Computed values

formula  space group  system  method  remark  result  experiment
monoclinic K2N2F  C2/m, monoclinic  -  r2SCAN meta-GGA  -  NN N–N separation 1.17 angstrom; minimum K–F interatomic distance 2.68 angstrom  -
triclinic In6IrSe2S  P1, triclinic  -  r²SCAN+rVV10  -  Vzz(Ir) 13.4 ×10²¹ V/m²; asymmetry parameter of the electric field gradient at Ir 0.59; magnitude of CQ(Ir) 265 MHz; highest-frequency Ir NQR line 140 MHz  -
tetragonal Ca2ZnN2  I4/mmm, tetragonal  Zn-on-N antisite defect, at the chemical potential limit most favorable to the defect  r²SCAN with HSE06 band edges  further charges may be stable  formation energy (charge +3, Fermi level at VBM) 0.76 eV; formation energy (charge +2, Fermi level at VBM) 1.42 eV  -
rhombohedral K4Y3MnS8  R-3m, rhombohedral  -  HSE06 hybrid DFT  -  theoretical bandgap energy 0.4 eV  -
tetragonal SnO  -  missing O atom neighboring a substitutional K impurity at the Sn site  HSE06 hybrid DFT  at or just beyond a band edge in HSE06  (+1/-1) thermodynamic transition level below the conduction band edge 0.00 eV  -
In(101)/B2O3(01−11) stack  -  -  r²SCAN+rVV10  -  interface spacing 2.92 angstrom  -
monoclinic Ca2Ir3O8  C2/m, monoclinic  -  r²SCAN shifted to the HSE06 gap  -  direct-transition absorption coefficient α(589 nm) 42 per μm  -
pyrochlore Lu2Sn2O7(110) on cubic PbSe(110)  -  -  r²SCAN+rVV10 with HSE06 band edges  this method missed its lab check  conduction band lineup (Lu2Sn2O7 measured from PbSe) 1.58 eV  -
CsCl-type HoHg(110) with a hexagonal Pd2Si(10-10) overlayer  -  -  r²SCAN+rVV10  -  work of separation per unit area 2.71 J/m2; shortest film–substrate distance 2.64 angstrom; contact potential difference Φ(Pd2Si) − Φ(HoHg) 0.94 eV  -
hexagonal BeO(10-10) with a tetragonal BAsO4(100) overlayer  -  -  r²SCAN+rVV10  -  interface dipole potential step ΔV -1.01 eV  -
monoclinic GeNb2O6  Cc, monoclinic  substitutional W impurity at the Nb site, 4a site (0.33, 0.26, 0.02), most favorable growth conditions for the defect  r²SCAN with HSE06 band edges  further charges may be stable  formation energy (charge +1, Fermi level at VBM) -1.40 eV; formation energy (charge 0, Fermi level at VBM) 0.69 eV  -
rhombohedral Y3Fe2CoNi6  R-3m, rhombohedral  -  r2SCAN meta-GGA  -  magnetic moment on the iron atom 2.89 μ_B; magnetic moment on the cobalt atom 1.57 μ_B; magnetic moment on the nickel atom 0.46 μ_B  -
orthorhombic Sr2IrB10  Pbam, orthorhombic  iridium-193 Mössbauer spectra  r2SCAN meta-GGA  -  quadrupole splitting ΔEQ of Ir -4.67 mm/s; Vzz(Ir) -28.2 ×10²¹ V/m²; asymmetry parameter of the electric field gradient at Ir 0.69  -
monoclinic CdZnTe2  Cm, monoclinic  substitutional Mn impurity at the Zn site, 2a site (0.49, 0, 0.49), most favorable growth conditions for the defect  r²SCAN+rVV10 with HSE06 band edges  -  midgap formation energy 0.03 eV  -
rhombohedral BaSc3(BO3)4  R32, rhombohedral  -  r2SCAN meta-GGA  -  distance to the convex hull 48 meV atom⁻¹; atomization energy per atom 6.74 eV per atom  -
Hf7ZrO16  P-1  N on O's site, site 2i at 0.39 0.85 0.98, in the growth that favours it most  r²SCAN with HSE06 band edges  further charges may be stable  formation energy (charge +2, Fermi level at VBM) -0.03 eV; formation energy (charge 0, Fermi level at VBM) 2.54 eV; formation energy (charge -1, Fermi level at VBM) 3.99 eV  -
orthorhombic Fe4Rh3Ir  Pmmm, orthorhombic  -  r2SCAN meta-GGA  -  Vzz(Ir) -1.04 ×10²¹ V/m²; asymmetry parameter of the electric field gradient at Ir 0.95; magnitude of CQ(Ir) 20.6 MHz; highest-frequency Ir NQR line 11.7 MHz  -
tetragonal La2Cu3AuSn4  P-4m2, tetragonal  gold-197 Mössbauer spectra  r2SCAN meta-GGA  -  quadrupole splitting ΔEQ of Au -0.78 mm/s; Vzz(Au) -7.38 ×10²¹ V/m²; asymmetry parameter of the electric field gradient at Au 0.00  -
tetragonal Y6MgZn  I4/mmm, tetragonal  -  r2SCAN meta-GGA  -  asymmetry parameter of the electric field gradient at Mg 0.00  -
low-temperature La2WO6  -  conduction electrons  HSE06 hybrid DFT  The electrons are so heavy that they may hop rather than move in bands, which the calculation assumes  maximum S²σ/τ at 300 K 4.5 ×10¹⁰ W/(m K² s); maximum S²σ/τ at 600 K 4.3 ×10¹⁰ W/(m K² s); maximum S²σ/τ at 900 K 4.2 ×10¹⁰ W/(m K² s)  -
orthorhombic BaF2  Pnma  Cl on F's site, site 4c at 0.47 0.25 0.83, in the growth that favours it most  r²SCAN with HSE06 band edges  -  formation energy (charge +1, Fermi level at VBM) -0.58 eV; formation energy (charge 0, Fermi level at VBM) 0.72 eV  -
TmAgSe2  P212121  -  r2SCAN meta-GGA  -  effective mass of the electron polaron 1.3 mₑ  -
tetragonal Hf2NbIr  P4/mmm, tetragonal  iridium-193 Mössbauer spectra  r2SCAN meta-GGA  -  quadrupole splitting ΔEQ of Ir -3.13 mm/s; Vzz(Ir) -20.3 ×10²¹ V/m²; asymmetry parameter of the electric field gradient at Ir 0.00  -
tetragonal Ti5Zn2Sn  I4/mmm, tetragonal  -  r2SCAN meta-GGA  -  Curie-Weiss temperature θCW 35 K  -
a-Sb47Se33Te20  -  -  r²SCAN with HSE06's shift  a learned potential made the glass; this method failed a lab check: Tauc gap, between like materials  theoretical Tauc gap energy ET 0.873 eV  -
W on InAlAs2(001)  -  -  r²SCAN with HSE06 band edges  this method failed a lab check: a barrier's change between two contacts on one III–V crystal; this method failed a lab check: a barrier's change between two nitrides or other such compounds on Si or Ge  electron barrier height 0.53 eV; hole barrier height 0.83 eV  -
tetragonal CaAu2Ga6  P4/mmm, tetragonal  -  r2SCAN meta-GGA  -  Vzz(Au) -24.1 ×10²¹ V/m²; asymmetry parameter of the electric field gradient at Au 0.00  -
rhombohedral Cs2Co3CrF12  R-3m, rhombohedral  -  r2SCAN meta-GGA  -  Curie-Weiss temperature θCW -66 K  -
3R-CaGe2  -  free holes  HSE06+SOC  -  maximum S²σ/τ at 300 K 0.47 ×10¹⁰ W/(m K² s); maximum S²σ/τ at 600 K 1.8 ×10¹⁰ W/(m K² s); maximum S²σ/τ at 900 K 3.4 ×10¹⁰ W/(m K² s)  -
MgCu2  Fd-3m  -  LAK  -  compression modulus 90 GPa  bulk modulus = 87.99 GPa (298 K, adiabatic)
hexagonal BaPt3Au2  P6/mmm, hexagonal  gold-197 Mössbauer spectra  r2SCAN meta-GGA  -  quadrupole splitting ΔEQ of Au -3.41 mm/s; Vzz(Au) -32.2 ×10²¹ V/m²; asymmetry parameter of the electric field gradient at Au 0.00  -
Li3SbO4  P2/c  W on Sb's site  DD-RSH-CAM  -  (+1/0) thermodynamic transition level below the conduction band edge 2.02 eV; (0/-1) thermodynamic transition level below the conduction band edge 0.48 eV  -